DFT results

[RPBE] Fe diffusion along the coincidence interface between Cu (111) and the (0001) face of β-Si₃N₄, 9:1 lattice match, 0° rotation, strains of -0.3% and -0.3% in Si₃N₄ (remark: the same calculation in r2SCAN missed its lab check; an idealized interface): relative energy of substitutional Fe, referenced to the most stable Fe state there = 0.00 eV, relative energy of the substitutional Fe–vacancy pair on Cu sites, referenced to the most stable Fe state there = 0.56 eV, interstitial or interstitialcy Fe defect energy, with the most stable Fe state there as zero = 0.29 eV